{"formula": "bare TiN(100)", "case": "reaction C2H5S* → C2H5* + S* at a full inhibitor layer of diethyl disulfide (bound by Et2S2 → 2 C2H5S*; 2.8 per nm²), 1.78 nm² cell", "xc": "r²SCAN+rVV10", "remark": "this method missed its lab check on layers' densities and losses; a lower path may exist", "kinetic barrier [eV]": 1.93}
{"formula": "clean ruthenium (0001) surface", "case": "reaction [C6H15O3Si]* + HfCp2Me2 → Me* + [C6H15O3Si]Hf(C5H5)2Me* (HfCp2Me2 = bis(cyclopentadienyl)dimethylhafnium) at a full inhibitor layer of trimethoxy(propyl)silane (bound by Si(nPr)(OMe)3 → SiC6H15O3* + ½ H2; 1.9 per nm²), less one molecule per cell,, 1.57 nm² surface unit cell, gas-phase pressure of 10 Pa", "xc": "transition-state theory on r²SCAN+rVV10", "remark": "not checked against measurements; from a constrained structure, not a true saddle; with estimated vibrations", "base-10 logarithm of the Arrhenius A factor for reaction from the adsorbed precursor state in s⁻¹ at 250 °C": 13.1, "common logarithm of the forward reaction rate coefficient (per second, from the adsorbed state) at 250 °C": -4.1}
{"formula": "a-SiO2 with a surface OH coverage of 4.1 per nm²", "case": "tricarbonyl(trimethylenemethane)ruthenium adsorbed on a full inhibitor layer of phenylphosphonic acid (bound by PhPO3H2 + OH* → PC6H6O3* + H2O; 3.4 per nm²), less one molecule per cell,, 1.45 nm² supercell", "xc": "transition-state theory on r²SCAN+rVV10", "remark": "not checked against measurements; one patch of a glass that a learned potential made; the slab has a lower form; with estimated vibrations", "Arrhenius desorption activation energy of the intact molecule at 250 °C [eV]": 0.70, "log10 of the prefactor of molecular desorption in s⁻¹ at 250 °C": 17.6, "common logarithm of k_des in s⁻¹ for the molecularly adsorbed species leaving intact at 150 °C": 9.2, "common logarithm of k_des in s⁻¹ for the molecularly adsorbed species leaving intact at 250 °C": 10.8, "common logarithm of k_des in s⁻¹ for the molecularly adsorbed species leaving intact at 350 °C": 11.9}
{"formula": "a-HfO2 with a surface OH coverage of 6.7 per nm²", "case": "reaction [C6H6N]* + HfCpCl3 → Cl* + [C6H6N]Hf(C5H5)Cl2 (HfCpCl3 = trichloro(cyclopentadienyl)hafnium) at a full inhibitor layer of aniline (bound by aniline + OH* → C6H6N* + H2O; 4.2 per nm²), 1.19 nm² surface unit cell, gas-phase pressure of 10 Pa", "xc": "transition-state theory on r²SCAN+rVV10", "remark": "not checked against measurements; one patch of a glass that a learned potential made; with estimated vibrations", "Arrhenius activation energy of the reaction from the adsorbed state at 250 °C [eV]": 1.35, "base-10 logarithm of the Arrhenius A factor for reaction from the adsorbed precursor state in s⁻¹ at 250 °C": 11.1, "common logarithm of the forward reaction rate coefficient (per second, from the adsorbed state) at 250 °C": -1.9, "decadic logarithm of the reverse reaction rate constant, k in s⁻¹, at 250 °C": -1.9, "Ea,des of the gaseous product at 250 °C (Arrhenius) [eV]": 0.78, "log10 of the pre-exponential factor for product desorption in s⁻¹ at 250 °C": 20.1}
{"formula": "clean tungsten (110) surface", "case": "reaction WF6 → WF5* + F* at a full inhibitor layer of acetylacetone (enol) (bound by Hacac → C5H7O2* + ½ H2; 2.7 per nm²), 1.48 nm² supercell", "xc": "r²SCAN+rVV10", "remark": "the inhibitors move aside, over an unknown barrier", "shorter of the two reacting W-F distances at the TS [Å]": 2.29, "longer active W-F distance in the transition state [Å]": 2.72, "interatomic distance of the reacting W–W pair in the TS geometry [Å]": 2.61}
{"formula": "amorphous MoO3 with an OH density of 4.1 nm⁻², as a model of native Mo oxide", "case": "reaction O-H* + Ru(EtCp)2 → O-Ru(EtCp)* + EtCpH (Ru(EtCp)2 = bis(ethylcyclopentadienyl)ruthenium) at a full inhibitor layer of bis(dimethylamino)dimethylsilane (bound by SiMe2(NMe2)2 + H* → SiC4H12N* + C2H7N; 2.0 per nm²), less one molecule per cell,, 1.46 nm² surface unit cell, gas-phase pressure of 10 Pa", "xc": "transition-state theory on r²SCAN+rVV10", "remark": "not checked against measurements; from a constrained structure, not a true saddle; one patch of a glass that a learned potential made; the adsorbed precursor is ionized, so this holds only at about one per cell; with estimated vibrations", "log10 of the site-normalized net reaction rate in s⁻¹ at 150 °C, with competing channels neglected": -12.6, "log10 of the site-normalized net reaction rate in s⁻¹ at 250 °C, with competing channels neglected": -10.4, "log10 of the site-normalized net reaction rate in s⁻¹ at 350 °C, with competing channels neglected": -8.9}
{"formula": "bare Cu(111)", "case": "reaction [C4H7O2]* + Hf(NMe2)4 → NMe2* + [C4H7O2]Hf(NMe2)3* (Hf(NMe2)4 = tetrakis(dimethylamido)hafnium) at a full inhibitor layer of butanoic acid (bound by nPrCOOH → C4H7O2* + ½ H2; 6.1 per nm²), 1.48 nm² cell", "xc": "optB88-vdW//r²SCAN+rVV10", "remark": "not checked against measurements; a surface atom is drawn up, over an unknown barrier; from a constrained structure, not a true saddle", "apparent activation energy relative to the separated reactants [eV]": 2.73, "activation barrier relative to the adsorbed state [eV]": 3.51}
{"formula": "Si0.5Ge0.5(100)-(2×1), with one H on each dimer atom", "case": "(tert-butyl)phosphine adsorbed, 1.22 nm² cell", "xc": "optB88-vdW//r²SCAN+rVV10", "remark": "not checked against measurements; one random arrangement of the alloy", "molecular ΔE_ads (negative for binding) [eV]": -0.47}